Computed values

Calculations on Zn substituting for Ir in IrO2 in P42/mnm (1 in 8) with HSE06 hybrid DFT yield a density of states within about 0.4 eV of the Fermi level of 0.319 states/eV per atom.
With r2SCAN meta-GGA, we obtain for ordered HgS$_{0.4}$Te$_{0.6}$(100) surface in No. 119 (6.7 Å film) (remark: doubtful: the cell's symmetry or starting geometry may have kept it from a lower structure) an electron affinity of 4.62 eV.
Calculations on Hf$_2$Ru in No. 123 with PBEsol+DMFT yield a largest lasting moment of a d shell in the paramagnet of 0.059 μB, a largest instantaneous moment of a d shell of 1.460 μB and a mass enhancement of the quasiparticles of 1.024.
Calculations on wurtzite aluminum nitride with HSE06 hybrid DFT yield a calculated widest gap near the Fermi level of 5.613 eV and a calculated gap between filled and empty levels of 5.613 eV. In experiments on it, the band gap is 6.2 eV (2H, 300 K).
With DFT (PBEsol), we obtain for U$_2$Pt$_2$In(100) surface in No. 136 (14.8 Å film) (remark: doubtful) a spin polarisation near the Fermi level of 45.50 %.
With SCAN, we obtain for the (010) surface of Ca2MgWN4 in Pmn21 (12.8 Å film) (remark: doubtful: it includes the strain energy of another functional's geometry) a surface energy of 1.01 J/m².
Calculations on ordered InTe$_{0.5}$S$_{2.5}$ in No. 1 with SevenNet-l3i5+D3(BJ) (machine-learned potential) yield a shear modulus (Hill average) of 9.10 GPa, a Young's modulus (Hill average) of 24.36 GPa, a Poisson's ratio (Hill average) of 0.339, a longitudinal speed of sound in a polycrystal of 3.077 km/s, a transverse speed of sound in a polycrystal of 1.520 km/s and an elastic Debye temperature of 168.8 K.
With HSE06 hybrid DFT, we obtain for the (100) surface of SrTe2 in I4/mcm (6.9 Å film) a surface energy of 0.36 J/m².
With DFT (PBEsol), we obtain for CrRh$_2$(001) surface in No. 141 (5.6 Å film) a calculated band gap of 0.00 eV.
With DFT (PBEsol), we obtain for SrAg3Ga4 in P4/mmm (remark: doubtful: the k-mesh, or the interpolation on it, may be too coarse) a lattice constant a of 4.355 Å and a lattice constant c of 8.645 Å.
With GFN1-xTB (tight binding), we obtain for ordered Ta$_{0.5}$Nb$_{0.5}$Mo$_{0.5}$W$_{0.5}$Se$_4$ in No. 6 (remark: doubtful: it relaxed to a cell whose proportions differ from the given one's by over 8%) a density of states within about 0.4 eV of the Fermi level of 0.512 states/eV per atom.
With r2SCAN+D3(BJ), we obtain for In$_2$AlNP$_2$(010) surface in No. 44 (5.9 Å film) an ionization potential of 4.43 eV.
With r2SCAN meta-GGA, we obtain for neutral C$_{i}$ in LaPd$_2$GaGe in No. 129 (30-atom cell) a density of states within about 0.4 eV of the Fermi level of 0.563 states/eV per atom.
Calculations on Zr$_{Ta}$ (next to 10 Co and 2 Rh) in Ta$_3$RhCo$_8$ in No. 10 (1 in 6) with DFT (PBEsol) yield a density of states within about 0.4 eV of the Fermi level of 1.109 states/eV per atom.
With TASK, we obtain for a nanosheet of ordered MoS$_{0.5}$Se$_{1.5}$ in No. 26 (1 layer) (remark: doubtful) an electron affinity of 3.91 eV.
With DFT (PBEsol), we obtain for Cs$_2$IrClBr$_5$ in No. 107 a density of states within about 0.4 eV of the Fermi level of 0.682 states/eV per atom, a spin polarisation near the Fermi level of -28.08 % and a largest spin moment on one atom of 0.520 μB.
With HSE06 hybrid DFT, we obtain for YIr$_2$GaSi(100) surface in No. 129 (6.1 Å film) a calculated band gap of 0.00 eV.
Calculations on Ag$_2$CuAsO$_4$ in No. 1 with r2SCAN+D4 yield a formation energy of -0.79 eV per atom.
Calculations on Nb3In in Pm-3n with MS1 yield a density of states within about 0.4 eV of the Fermi level of 1.261 states/eV per atom.
Calculations on Rh$_3$Ni(100) surface in No. 139 (3.7 Å film) with HSE06 hybrid DFT (remark: doubtful) yield a net magnetic moment of 1.34 μB per atom.
With TM, we obtain for CaAu$_2$Si$_2$(100) surface in No. 139 (6.5 Å film) a work function of 4.12 eV.
Calculations on Ni$_4$Au$_3$ in No. 139 with PET-OMat-S (machine-learned potential) yield a formation energy of 0.08 eV per atom.
Calculations on Sb$_{Si}$ (site 1 of 3) in breyite (calcium metasilicate) (1 in 6) with DFT-LDA (remark: doubtful: it includes the strain energy of another functional's geometry) yield a substitution energy of 6.69 eV.
With N12-SX, we obtain for ScBiO$_3$ in No. 62 a calculated band gap of 4.26 eV.
Calculations on As$_{Sn}$ in GeSiCSn in No. 24 (1 in 8) with HSE06 hybrid DFT yield a calculated widest gap near the Fermi level of 0.466 eV and a calculated gap between filled and empty levels of 0.000 eV.
With HSE06 hybrid DFT, we obtain for Ga$_3$NP$_2$ in No. 44 a calculated band gap of 1.10 eV.
With HSE06 hybrid DFT, we obtain for Si$_{Bi}$ in Na$_2$Li$_2$CaBi$_2$ in No. 166 (1 in 8) a substitution energy of 2.41 eV.
With SevenNet-l3i5+D3(BJ) (machine-learned potential), we obtain for Sn$_3$PtS$_8$ in No. 10 a lowest optical phonon at the zone centre (negative if imaginary) of 47.89 cm⁻¹.
Calculations on BaLaPd$_2$P$_2$ in No. 164 with TM (remark: doubtful: it includes the strain energy of another functional's geometry) yield a formation energy of -1.14 eV per atom.
Calculations on Sc$_4$RhAg$_3$ in No. 123 with r2SCAN meta-GGA yield a lattice constant a of 3.322 Å, a lattice constant c of 13.80 Å, a density of 6.610 g/cm³, a mean distance to the nearest neighbour of 2.892 Å and a mean distance from Sc to its 14 nearest neighbours of 3.108 Å.
Calculations on Mn$_{Mg}$ (next to 5 Au, 3 In and 6 Mg) in Mg$_4$Au$_3$In in No. 166 (6.25% Mn) with r2SCAN meta-GGA yield a lattice constant a of 4.695 Å, a lattice constant c of 23.17 Å, a mean distance from the doped site to its 14 nearest neighbours of 3.065 Å and a change in volume per atom of -0.556 %.
With PBEsol+SOC, we obtain for Ti3VN4 in Pm-3m a net magnetic moment of 0.10 μB per atom.